Relaxed structures from a DFT study of these cases:
- a Se vacancy with added H near the interface of amorphous Al2O3 on monolayer WSe2
- a Se vacancy near the interface of amorphous Al2O3 on monolayer WSe2

They can include metastable forms and reference structures, such as a clean host or a free molecule. Learned potentials proposed many of the starting structures, and made any amorphous part.

A periodic cell (Al64H9O100Se31W16, net moment 1 μB), relaxed in r2SCAN+rVV10:
220
Lattice="13.1978 0 0 0 11.4296 0 0 0 19.3007" pbc="T T T"
Se 12.413 0.468 1.437
Se 2.505 0.508 1.528
Se 9.086 0.524 1.523
Se 0.847 9.073 1.542
Se 10.742 9.119 1.543
Se 5.787 0.52 1.569
Se 0.792 3.349 1.624
Se 4.129 3.372 1.574
Se 7.439 3.388 1.573
Se 10.781 3.375 1.639
Se 2.468 6.211 1.571
Se 5.784 6.221 1.572
Se 9.098 6.228 1.601
Se 12.371 6.221 1.589
Se 4.133 9.083 1.564
Se 7.442 9.089 1.557
W 0.817 11.041 3.143
W 12.351 2.228 3.23
W 2.478 2.392 3.23
W 5.789 2.425 3.239
W 9.09 2.415 3.225
W 4.122 5.275 3.242
W 2.49 8.122 3.227
W 5.782 8.133 3.224
W 9.103 8.157 3.215
W 12.384 8.151 3.213
W 4.131 10.99 3.23
W 7.454 11.005 3.22
W 10.79 11.113 3.151
W 0.818 5.277 3.255
W 7.437 5.284 3.253
W 10.752 5.279 3.281
Se 0.809 9.155 4.843
Se 10.778 9.214 4.843
Se 2.418 0.508 4.887
Se 5.791 0.516 4.895
Se 9.165 0.536 4.877
Se 0.778 3.28 4.878
Se 10.767 3.278 4.917
Se 4.121 3.363 4.902
Se 7.448 3.37 4.906
Se 2.471 6.221 4.917
Se 5.773 6.233 4.902
Se 9.095 6.267 4.9
Se 12.39 6.258 4.924
Se 4.133 9.088 4.895
Se 7.45 9.087 4.857
H 9.231 9.83 6.791
H 1.307 11.043 6.996
H 0.785 8.103 7.06
H 9.03 6.168 7.372
H 6.829 8.811 7.553
O 11.986 0.807 7.695
O 8.966 10.041 7.697
O 6.314 9.604 7.779
O 1.001 10.599 7.8
O 0.707 7.699 7.944
O 1.046 2.563 7.964
O 8.944 5.419 7.97
O 3.658 7.607 8.08
O 8.69 1.139 8.23
O 6.352 6.188 8.18
O 6.538 3.473 8.299
Al 7.528 10.995 8.348
Al 10.396 1.302 8.383
O 3.833 2.038 8.416
O 11.543 5.932 8.423
O 11.548 9.109 8.354
O 6.247 0.742 8.467
Al 12.676 2.31 8.498
O 11.037 3.027 8.506
Al 4.72 9.042 8.469
Al 12.479 10.685 8.519
O 3.849 4.852 8.56
O 3.734 10.476 8.614
Al 4.857 3.439 8.723
Al 12.244 7.454 8.695
Al 7.412 4.999 8.838
Al 10.338 4.737 8.924
Al 4.832 6.424 8.886
Al 4.609 0.55 9.019
Al 2.14 7.451 8.971
Al 2.202 2.169 9.134
Al 7.6 2.272 9.053
Al 10.004 9.695 9.121
Al 1.929 10.428 9.367
O 8.768 3.668 9.553
O 10.843 11.286 9.585
O 1.76 5.987 9.841
O 5.369 8.124 9.786
O 9.355 8.307 9.908
O 2.201 0.617 10.038
O 0.182 10.227 9.994
O 8.039 10.547 10.042
Al 3.072 4.786 10.226
O 2.346 8.794 10.166
O 12.74 1.854 10.258
O 12.722 7.514 10.449
O 2.023 3.321 10.499
O 4.824 3.461 10.541
O 7.264 1.799 10.701
O 7.101 5.086 10.674
O 10.103 5.529 10.676
O 4.422 6.016 10.664
O 4.619 0.709 10.759
Al 0.458 6.081 11.109
Al 8.08 9.015 11.127
Al 11.527 0.833 11.199
Al 8.69 4.434 11.273
O 12.752 4.527 11.252
Al 10.233 7.333 11.277
Al 12.68 9.321 11.366
Al 8.1 0.353 11.468
Al 5.254 7.732 11.469
Al 5.661 1.899 11.595
Al 0.46 2.899 11.552
Al 5.533 4.81 11.614
Al 3.034 0.704 11.683
O 9.788 0.992 11.665
O 10.968 8.969 11.744
O 8.62 7.525 11.992
Al 2.495 8.762 11.966
O 6.425 9.006 11.965
O 9.95 3.519 12.178
Al 11.217 4.783 12.176
O 12.192 10.935 12.249
O 3.094 10.446 12.397
O 1.511 6.278 12.456
O 0.812 8.936 12.527
O 8.587 10.173 12.475
O 6.579 0.455 12.584
O 1.392 1.122 12.559
O 5.95 6.447 12.634
O 11.204 6.549 12.637
O 3.886 7.89 12.606
O 12.079 1.934 12.67
O 6.128 3.364 12.681
O 3.834 1.968 12.816
O 4.028 4.859 13.032
O 1.313 3.563 13.095
O 8.254 5.175 13.128
Al 10.328 10.078 13.1
Al 10.096 1.982 13.244
Al 7.614 6.816 13.155
Al 13.052 0.601 13.506
Al 6.843 9.759 13.576
Al 2.138 5.214 13.711
O 8.25 2.263 13.767
O 11.739 4.369 13.824
Al 4.51 6.568 13.795
Al 2.276 2.06 13.917
Al 4.746 3.311 13.939
O 10.319 0.157 14.069
Al 7.568 3.873 14.057
Al 3.445 10.462 14.132
Al 7.033 1.072 14.165
Al 11.311 7.15 14.277
O 7.376 8.123 14.327
Al 0.684 9.052 14.276
Al 0.002 3.655 14.404
O 10.473 8.767 14.387
O 5.082 10.041 14.603
O 0.012 10.635 14.712
O 3.068 6.314 14.811
O 2.382 9.183 14.836
O 7.444 10.927 14.797
O 2.843 0.543 14.875
O 5.663 1.885 14.945
O 0.472 1.961 14.871
O 6.064 4.402 14.886
O 12.91 7.73 14.941
O 10.493 2.404 14.991
O 3.199 3.292 14.969
O 0.933 5.018 15.057
Al 10.72 4.141 15.306
O 10.56 6.012 15.427
O 5.344 7.049 15.455
Al 10.157 0.741 15.759
O 8.807 4.232 15.778
Al 7.057 7.732 16.072
Al 10.075 9.043 16.133
O 12.311 3.717 16.224
Al 3.889 6.524 16.336
O 8.441 1.285 16.373
Al 5.277 10.231 16.39
O 11.773 0.632 16.548
O 8.91 7.803 16.506
Al 12.913 10.675 16.549
Al 6.108 4.797 16.589
Al 9.139 6.037 16.629
O 9.445 10.576 16.567
Al 7.744 10.985 16.55
Al 2.729 0.601 16.654
Al 5.584 1.842 16.716
Al 13.023 1.964 16.677
Al 3.129 3.564 16.73
Al 0.397 4.91 16.728
Al 2.537 9.046 16.659
Al 12.898 7.907 16.775
O 6.686 9.299 16.822
O 7.277 6.069 16.875
O 11.666 9.17 16.884
Al 8.432 2.905 16.976
O 4.335 4.895 17.001
O 0.856 9.267 17.001
O 3.583 10.465 16.955
O 6.103 0.229 17.084
O 1.028 0.587 17.087
O 3.838 1.953 17.174
O 6.639 3.195 17.268
O 1.519 3.684 17.337
O 3.228 7.681 17.362
O 13.067 6.365 17.469
O 9.721 2.972 18.127
O 10.024 5.538 18.057
H 10.931 5.864 18.13
H 9.915 3.926 18.325
O 12.345 2.327 18.384
H 11.36 2.524 18.372
H 12.807 2.901 19.019

A periodic cell (Al64H9O100Se31W16, net moment 1 μB), relaxed in r2SCAN+rVV10:
220
Lattice="13.1978 0 0 0 11.4296 0 0 0 19.3007" pbc="T T T"
Se 12.397 0.414 1.484
Se 2.478 0.435 1.563
Se 5.774 0.442 1.593
Se 9.088 0.441 1.571
Se 4.102 3.294 1.6
Se 7.416 3.309 1.595
Se 2.444 6.133 1.599
Se 5.763 6.146 1.59
Se 12.35 6.145 1.619
Se 9.08 6.161 1.627
Se 0.83 8.991 1.557
Se 4.115 9.007 1.585
Se 7.429 9.018 1.583
Se 10.725 9.063 1.578
Se 0.77 3.279 1.656
Se 10.744 3.312 1.656
W 5.769 8.058 3.244
W 9.087 8.092 3.247
W 12.365 8.082 3.238
W 0.784 10.921 3.171
W 4.116 10.912 3.25
W 10.802 11.038 3.214
W 12.291 2.191 3.259
W 2.45 2.321 3.261
W 5.767 2.348 3.262
W 9.07 2.345 3.252
W 0.796 5.202 3.288
W 4.104 5.2 3.264
W 7.414 5.208 3.271
W 10.727 5.204 3.309
W 2.468 8.047 3.252
W 7.437 10.926 3.253
Se 2.399 0.422 4.896
Se 5.77 0.441 4.919
Se 9.138 0.461 4.91
Se 0.748 3.207 4.914
Se 4.101 3.29 4.925
Se 7.422 3.295 4.928
Se 2.456 6.146 4.942
Se 5.756 6.16 4.922
Se 9.067 6.195 4.918
Se 12.365 6.189 4.95
Se 4.12 9.011 4.914
Se 7.434 9.011 4.891
Se 0.787 9.061 4.883
Se 10.763 9.126 4.886
Se 10.719 3.217 4.963
H 12.035 0.758 6.38
H 1.363 11.074 6.927
H 0.808 8.035 7.037
O 11.769 0.545 7.29
H 8.94 6.353 7.387
H 6.834 8.986 7.406
O 8.896 10.112 7.618
O 6.263 9.692 7.75
O 1.021 10.729 7.767
O 0.73 7.672 7.943
O 8.906 5.616 8.004
O 3.654 7.644 8.07
O 6.307 6.216 8.158
O 11.6 9.063 8.242
O 8.799 1.256 8.267
Al 10.524 1.393 8.327
O 0.842 2.969 8.255
O 6.508 3.522 8.289
Al 7.598 11.028 8.336
O 6.305 0.833 8.446
O 3.763 2.08 8.4
Al 12.496 10.658 8.443
O 11.639 5.829 8.459
Al 4.732 9.081 8.457
O 11.071 3.115 8.641
O 3.811 4.887 8.583
O 3.746 10.53 8.607
Al 4.823 3.477 8.706
Al 12.264 7.423 8.666
Al 7.376 5.053 8.829
Al 10.004 9.663 8.809
Al 10.24 4.82 8.914
Al 4.807 6.46 8.887
Al 4.645 0.61 8.966
Al 7.601 2.307 9.002
Al 2.159 7.472 8.979
Al 2.112 2.23 9.138
Al 12.707 3.334 9.271
Al 1.949 10.474 9.333
O 8.733 3.786 9.489
O 11.027 11.384 9.459
O 5.354 8.154 9.785
O 1.766 6.013 9.87
O 9.48 8.453 9.932
O 0.21 10.16 9.904
O 2.166 0.66 10.04
O 2.384 8.836 10.145
O 7.894 10.617 10.103
Al 3.083 4.793 10.275
O 12.783 1.92 10.377
O 12.665 7.509 10.434
O 4.823 3.502 10.533
O 2.071 3.304 10.607
O 4.633 0.786 10.713
O 7.315 1.907 10.692
O 7.085 5.143 10.673
O 10.099 5.576 10.665
O 4.419 6.049 10.675
O 12.716 4.459 10.965
Al 0.431 6.092 11.08
Al 8.1 9.081 11.091
Al 11.563 0.818 11.162
Al 8.672 4.468 11.252
Al 10.296 7.402 11.276
Al 8.094 0.408 11.439
Al 12.715 9.365 11.357
Al 5.257 7.744 11.462
O 9.825 0.96 11.645
Al 5.706 1.949 11.557
Al 5.534 4.843 11.612
Al 3.075 0.766 11.655
Al 0.598 2.701 11.713
O 8.645 7.556 11.941
Al 2.544 8.858 11.929
O 11.044 8.991 11.883
O 6.438 8.989 11.978
O 9.955 3.512 12.108
Al 11.215 4.77 12.113
O 12.369 10.991 12.145
O 3.127 10.512 12.39
O 6.579 0.521 12.543
O 1.385 6.178 12.486
O 0.863 8.921 12.498
O 8.567 10.175 12.506
O 1.406 1.163 12.571
O 5.947 6.46 12.643
O 11.256 6.526 12.606
O 3.868 7.907 12.589
O 12.08 1.922 12.738
O 6.13 3.397 12.672
O 3.83 1.99 12.835
O 4.011 4.875 13.032
O 1.309 3.562 13.148
O 8.268 5.186 13.099
Al 7.632 6.837 13.105
Al 10.13 1.976 13.205
Al 10.245 10.002 13.175
Al 13.033 0.568 13.524
Al 6.878 9.73 13.575
O 8.267 2.27 13.738
Al 2.122 5.207 13.739
O 11.764 4.355 13.764
Al 4.499 6.587 13.789
Al 4.749 3.322 13.932
Al 2.299 2.051 13.971
Al 7.573 3.882 14.034
O 10.393 0.11 14.059
Al 7.037 1.084 14.135
Al 3.471 10.474 14.131
Al 11.331 7.122 14.262
O 7.413 8.102 14.328
Al 0.712 9.024 14.251
Al 13.194 3.639 14.438
O 10.438 8.701 14.433
O 5.1 10.034 14.598
O 0.023 10.602 14.702
O 3.056 6.333 14.806
O 2.404 9.19 14.824
O 7.452 10.939 14.77
O 2.861 0.537 14.897
O 0.505 1.946 14.901
O 5.673 1.889 14.934
O 6.071 4.403 14.879
O 12.923 7.718 14.93
O 10.499 2.387 14.959
O 3.213 3.3 14.988
O 0.936 5.003 15.096
Al 10.719 4.126 15.265
O 10.568 5.982 15.402
O 5.342 7.053 15.449
Al 10.183 0.725 15.741
O 8.816 4.217 15.759
Al 7.071 7.711 16.069
O 12.298 3.7 16.207
Al 10.082 9.005 16.175
Al 3.893 6.516 16.331
O 8.466 1.273 16.352
Al 5.294 10.217 16.385
O 11.796 0.62 16.536
O 8.917 7.773 16.544
O 9.457 10.557 16.544
Al 12.927 10.653 16.545
Al 7.759 10.982 16.525
Al 6.109 4.778 16.585
Al 9.147 6.007 16.622
Al 2.554 9.033 16.648
Al 2.745 0.579 16.679
Al 5.591 1.831 16.704
Al 13.056 1.948 16.7
Al 3.126 3.548 16.75
Al 0.383 4.883 16.755
Al 12.916 7.888 16.768
O 6.711 9.292 16.799
O 7.279 6.046 16.864
O 11.684 9.151 16.895
Al 8.443 2.889 16.961
O 4.333 4.885 17
O 0.873 9.246 16.987
O 3.604 10.445 16.96
O 6.119 0.221 17.068
O 1.043 0.555 17.104
O 3.849 1.94 17.182
O 6.649 3.179 17.256
O 1.497 3.627 17.339
O 3.229 7.666 17.361
O 13.063 6.349 17.477
O 10.033 5.507 18.047
O 9.726 2.951 18.117
H 10.931 5.851 18.141
H 9.923 3.904 18.317
O 12.34 2.311 18.387
H 11.353 2.499 18.373
H 12.795 2.838 19.068

A periodic cell (Al64H9O100Se31W16, net moment 1 μB), relaxed in r2SCAN+rVV10:
220
Lattice="13.1978 0 0 0 11.4296 0 0 0 19.3007" pbc="T T T"
Se 12.345 0.47 1.44
Se 2.426 0.502 1.533
Se 9.032 0.508 1.546
Se 0.779 9.055 1.526
Se 10.669 9.128 1.549
Se 5.716 0.511 1.567
Se 0.72 3.347 1.626
Se 4.049 3.363 1.576
Se 7.36 3.383 1.568
Se 10.696 3.382 1.621
Se 2.397 6.202 1.569
Se 5.71 6.216 1.572
Se 9.024 6.232 1.603
Se 12.295 6.214 1.585
Se 4.064 9.075 1.564
Se 7.373 9.083 1.559
W 0.729 10.99 3.136
W 12.237 2.247 3.216
W 2.397 2.386 3.234
W 5.712 2.417 3.237
W 9.018 2.422 3.218
W 4.049 5.267 3.242
W 2.415 8.113 3.225
W 5.716 8.129 3.226
W 12.312 8.147 3.207
W 9.034 8.161 3.223
W 4.058 10.981 3.227
W 7.375 10.991 3.224
W 10.762 11.105 3.178
W 0.742 5.274 3.252
W 7.363 5.279 3.25
W 10.676 5.272 3.278
Se 2.333 0.487 4.87
Se 5.713 0.508 4.895
Se 9.087 0.528 4.86
Se 0.684 3.275 4.87
Se 10.678 3.279 4.924
Se 4.043 3.355 4.902
Se 7.371 3.364 4.9
Se 2.397 6.213 4.915
Se 5.702 6.228 4.902
Se 9.02 6.263 4.898
Se 12.314 6.255 4.918
Se 0.731 9.132 4.85
Se 4.059 9.08 4.892
Se 7.385 9.083 4.87
Se 10.717 9.197 4.857
H 0.753 8.163 7.048
H 1.403 11.082 6.984
H 8.604 1.086 7.095
H 9.024 6.179 7.357
H 6.668 8.555 7.515
O 12.123 0.899 7.678
O 8.879 10.325 7.712
O 6.203 9.378 7.756
O 1.072 10.632 7.778
O 8.866 1.609 7.882
O 0.678 7.743 7.929
O 1.16 2.643 7.991
O 8.94 5.456 7.988
O 3.61 7.556 8.085
O 6.322 6.2 8.213
O 11.582 9.189 8.238
Al 10.548 1.396 8.339
O 6.547 3.483 8.289
O 6.379 0.654 8.402
O 3.914 2.018 8.422
O 11.522 6.005 8.379
Al 7.354 10.627 8.44
Al 12.789 2.4 8.521
O 11.15 3.114 8.529
Al 4.614 8.984 8.511
Al 12.539 10.734 8.459
O 3.822 4.827 8.604
O 3.766 10.494 8.619
Al 12.21 7.525 8.661
Al 4.878 3.449 8.763
Al 7.414 5.019 8.843
Al 10.365 4.787 8.922
Al 4.798 6.402 8.926
Al 10.005 9.773 8.885
Al 4.713 0.539 8.999
Al 7.631 2.303 9.02
Al 2.087 7.471 8.958
Al 2.288 2.178 9.16
Al 1.95 10.457 9.367
O 10.831 11.386 9.506
O 8.799 3.683 9.555
O 1.681 6.022 9.826
O 5.283 8.104 9.839
O 9.489 8.481 9.936
O 0.193 10.215 9.939
O 2.228 0.631 10.058
Al 2.985 4.849 10.235
O 2.359 8.807 10.151
O 7.793 10.513 10.165
O 12.789 1.888 10.261
O 12.619 7.543 10.448
O 2.067 3.333 10.526
O 7.32 1.778 10.647
O 4.937 3.397 10.554
O 4.676 0.695 10.74
O 7.118 5.101 10.674
O 10.141 5.558 10.671
O 4.39 5.966 10.694
Al 0.404 6.121 11.127
Al 11.548 0.865 11.185
Al 8.13 9.027 11.158
Al 8.722 4.462 11.266
O 12.764 4.537 11.259
Al 10.344 7.392 11.272
Al 12.695 9.396 11.381
Al 8.089 0.342 11.488
Al 5.268 7.722 11.517
Al 5.715 1.906 11.573
Al 0.488 2.908 11.567
Al 5.543 4.786 11.621
Al 3.088 0.705 11.686
O 9.801 0.968 11.674
O 8.679 7.512 11.947
O 11.033 9.001 11.904
Al 2.525 8.764 11.959
O 6.46 8.946 12.022
O 9.969 3.516 12.159
Al 11.23 4.781 12.186
O 12.33 11.013 12.162
O 1.533 6.259 12.427
O 3.135 10.441 12.391
O 0.839 8.928 12.507
O 8.582 10.159 12.528
O 6.599 0.508 12.586
O 1.439 1.136 12.563
O 5.972 6.424 12.641
O 3.892 7.871 12.628
O 12.097 1.959 12.675
O 6.176 3.364 12.693
O 11.248 6.547 12.651
O 3.874 1.963 12.817
O 4.056 4.837 13.049
O 1.332 3.568 13.104
O 8.289 5.175 13.118
Al 7.654 6.816 13.122
Al 10.119 1.983 13.238
Al 10.265 10.018 13.203
Al 13.089 0.609 13.483
Al 6.861 9.7 13.624
Al 2.148 5.209 13.71
O 8.283 2.261 13.771
O 11.745 4.365 13.835
Al 4.536 6.535 13.813
Al 2.306 2.055 13.922
Al 4.775 3.289 13.946
Al 7.577 3.867 14.03
O 10.367 0.128 14.079
Al 3.474 10.447 14.13
Al 7.067 1.068 14.181
Al 11.319 7.137 14.301
Al 0.7 9.047 14.261
Al 0.012 3.646 14.408
O 7.431 8.075 14.351
O 10.435 8.721 14.468
O 5.108 10.006 14.608
O 0.024 10.629 14.693
O 3.084 6.296 14.818
O 2.4 9.173 14.824
O 7.46 10.908 14.8
O 2.876 0.528 14.873
O 0.499 1.955 14.871
O 6.089 4.389 14.893
O 12.921 7.733 14.94
O 5.689 1.871 14.956
O 10.517 2.387 14.991
O 3.226 3.272 14.978
O 0.941 5.016 15.056
Al 10.734 4.126 15.32
O 10.579 5.999 15.455
O 5.365 7.028 15.464
Al 10.186 0.728 15.764
O 8.835 4.22 15.793
Al 7.084 7.695 16.097
O 12.33 3.704 16.227
Al 10.085 9.012 16.214
O 8.448 1.267 16.343
Al 3.908 6.503 16.344
Al 5.297 10.205 16.399
Al 12.938 10.668 16.54
O 11.799 0.621 16.551
Al 6.127 4.769 16.598
O 8.924 7.775 16.587
Al 2.558 9.029 16.647
O 9.462 10.564 16.591
Al 7.762 10.968 16.554
Al 2.754 0.583 16.652
Al 5.603 1.819 16.726
Al 13.055 1.956 16.68
Al 3.148 3.541 16.736
Al 0.416 4.898 16.73
Al 9.159 6.005 16.661
Al 12.926 7.899 16.778
O 6.709 9.276 16.819
O 7.291 6.037 16.895
O 11.693 9.158 16.916
Al 8.448 2.881 16.966
O 4.353 4.873 17.008
O 0.881 9.26 16.987
O 3.604 10.445 16.95
O 6.122 0.205 17.092
O 1.053 0.572 17.079
O 3.859 1.932 17.182
O 6.659 3.169 17.275
O 1.531 3.658 17.327
O 3.247 7.668 17.36
O 13.104 6.358 17.471
O 9.742 2.915 18.111
O 10.039 5.48 18.083
H 10.933 5.831 18.188
H 9.939 3.865 18.323
O 12.369 2.308 18.383
H 11.381 2.481 18.369
H 12.817 2.885 19.028

A periodic cell (Al64H9O100Se31W16, charge +1), relaxed in HSE06+D3(BJ):
220
Lattice="13.1978 0 0 0 11.4296 0 0 0 19.3007" pbc="T T T"
Se 9.685 10.37 1.409
Se 8.07 1.797 1.549
Se 6.403 10.343 1.521
Se 1.435 1.79 1.605
Se 4.729 1.804 1.566
Se 11.289 1.783 1.588
Se 3.075 4.645 1.593
Se 6.394 4.651 1.591
Se 9.67 4.668 1.615
Se 12.962 4.676 1.64
Se 1.42 7.505 1.605
Se 4.737 7.491 1.566
Se 8.039 7.531 1.551
Se 11.335 7.553 1.587
Se 3.074 10.362 1.571
Se 12.949 10.355 1.566
W 8.131 9.481 3.139
W 9.666 0.713 3.165
W 3.093 0.838 3.229
W 6.409 0.827 3.178
W 12.95 0.829 3.225
W 4.736 3.7 3.24
W 8.043 3.686 3.245
W 3.096 6.548 3.239
W 6.398 6.573 3.225
W 9.681 6.595 3.231
W 1.416 9.424 3.231
W 4.754 9.405 3.201
W 11.214 9.488 3.177
W 1.431 3.699 3.263
W 11.302 3.689 3.256
W 12.955 6.585 3.268
Se 8.065 1.698 4.85
Se 8.071 7.615 4.85
Se 6.47 10.369 4.811
Se 11.256 1.708 4.858
Se 1.42 1.771 4.882
Se 4.768 1.772 4.864
Se 3.09 4.645 4.908
Se 12.956 4.65 4.912
Se 6.396 4.655 4.886
Se 9.668 4.668 4.898
Se 1.439 7.519 4.869
Se 4.753 7.517 4.871
Se 11.268 7.616 4.885
Se 3.105 10.358 4.862
Se 12.885 10.371 4.861
H 9.654 9.935 6.885
H 1.473 8.027 7.031
H 2.037 11.384 7.005
H 6.946 6.374 7.163
H 9.743 6.81 7.597
O 9.69 10.541 7.627
O 12.745 1.275 7.732
O 1.722 11.037 7.841
O 6.973 10.112 7.883
O 1.786 3.04 7.986
O 9.63 5.953 8.006
O 1.395 8.15 7.994
O 7.008 6.517 8.114
O 4.376 8.015 8.136
O 9.457 1.596 8.181
O 7.273 3.899 8.276
Al 8.15 11.311 8.339
Al 11.14 1.772 8.377
O 4.562 2.407 8.425
O 12.224 6.431 8.384
O 12.244 9.584 8.359
O 7.014 1.247 8.514
Al 0.219 2.776 8.524
O 11.783 3.509 8.49
Al 5.535 9.459 8.512
Al 0.001 11.133 8.545
O 4.593 5.216 8.565
Al 12.923 7.939 8.729
O 4.44 10.847 8.696
Al 5.596 3.789 8.762
Al 11.072 5.211 8.924
Al 8.198 5.321 8.891
Al 5.366 0.912 9.028
Al 8.294 2.611 9.007
Al 5.467 6.826 8.978
Al 2.835 7.909 9
Al 2.93 2.566 9.142
Al 10.681 10.201 9.097
Al 2.659 10.848 9.397
O 9.496 4.127 9.533
O 11.574 0.327 9.588
O 2.431 6.416 9.812
O 6.121 8.383 9.8
O 10.146 8.775 9.918
O 0.902 10.652 10.011
O 8.844 10.989 10.034
O 2.922 1.04 10.065
Al 3.696 5.212 10.18
O 3.041 9.207 10.206
O 0.269 2.309 10.271
O 2.755 3.732 10.502
O 5.653 3.785 10.542
O 0.195 7.94 10.481
O 7.801 5.542 10.639
O 8.06 2.235 10.703
O 10.845 5.972 10.676
O 5.06 6.326 10.678
O 5.367 1.098 10.77
Al 1.164 6.519 11.123
Al 8.871 9.462 11.125
Al 12.267 1.275 11.209
Al 9.431 4.891 11.271
O 0.282 4.961 11.277
Al 11.005 7.783 11.293
Al 0.208 9.776 11.396
Al 8.88 0.792 11.462
Al 6.437 2.302 11.549
Al 6.029 8.221 11.514
Al 1.182 3.317 11.577
Al 6.216 5.204 11.604
Al 3.777 1.13 11.689
O 10.546 1.434 11.697
O 11.716 9.405 11.812
O 7.192 9.483 11.93
O 9.36 7.948 11.965
Al 3.219 9.185 11.992
O 10.674 3.961 12.18
Al 11.949 5.209 12.204
O 12.94 11.388 12.255
O 2.266 6.691 12.431
O 3.818 10.871 12.402
O 1.537 9.356 12.542
O 9.342 10.608 12.486
O 7.352 0.884 12.566
O 2.123 1.56 12.563
O 6.683 6.887 12.591
O 4.632 8.32 12.593
O 12.827 2.382 12.678
O 6.872 3.77 12.668
O 11.922 6.968 12.668
O 4.559 2.392 12.819
O 4.798 5.261 13.032
O 2.044 3.992 13.102
O 8.956 5.596 13.087
Al 8.346 7.25 13.127
Al 11.072 10.512 13.135
Al 10.845 2.427 13.262
Al 0.593 1.041 13.511
Al 7.617 10.215 13.554
Al 2.865 5.634 13.706
O 8.992 2.701 13.792
Al 5.25 6.973 13.77
Al 3.005 2.489 13.91
Al 5.464 3.709 13.925
Al 8.211 4.267 13.922
O 12.464 4.791 13.85
O 11.073 0.594 14.083
Al 7.771 1.504 14.149
Al 4.184 10.902 14.127
Al 12.05 7.586 14.301
O 8.116 8.561 14.291
Al 1.42 9.493 14.285
Al 0.734 4.078 14.414
O 11.216 9.2 14.413
O 5.828 10.5 14.576
O 0.751 11.072 14.715
O 3.812 6.726 14.787
O 3.123 9.619 14.823
O 8.193 11.375 14.793
O 3.574 0.977 14.865
O 6.404 2.311 14.928
O 1.2 2.388 14.877
O 6.809 4.814 14.861
O 0.456 8.168 14.945
O 11.24 2.835 15.013
O 3.928 3.718 14.96
O 1.661 5.447 15.05
Al 11.464 4.579 15.342
O 6.092 7.468 15.402
O 11.344 6.459 15.481
Al 10.901 1.165 15.767
O 9.64 4.698 15.885
Al 7.803 8.165 16.039
Al 10.82 9.464 16.15
O 13.07 4.137 16.255
Al 4.651 6.952 16.301
O 9.215 1.715 16.415
Al 6.029 10.679 16.355
O 9.644 8.23 16.494
Al 0.463 11.098 16.543
Al 8.493 11.422 16.543
Al 3.474 1.043 16.634
O 12.513 1.042 16.563
Al 6.874 5.219 16.555
Al 3.289 9.482 16.638
O 10.185 10.996 16.569
Al 6.343 2.281 16.699
Al 0.546 2.375 16.675
Al 3.884 4.005 16.715
Al 1.155 5.35 16.727
Al 9.885 6.463 16.657
O 8.007 6.511 16.85
Al 0.447 8.333 16.77
O 7.424 9.733 16.791
O 12.415 9.592 16.903
O 4.333 10.906 16.928
Al 9.216 3.343 16.993
O 5.102 5.327 16.972
O 1.607 9.694 16.994
O 6.854 0.667 17.075
O 1.774 1.025 17.086
O 4.592 2.392 17.155
O 7.407 3.626 17.252
O 3.997 8.118 17.32
O 2.297 4.167 17.358
O 0.633 6.8 17.476
O 10.483 3.416 18.189
O 10.702 6.034 18.155
H 11.61 6.344 18.201
H 12.056 2.907 18.348
O 13.045 2.717 18.415
H 10.652 4.374 18.359
H 0.232 3.441 18.924
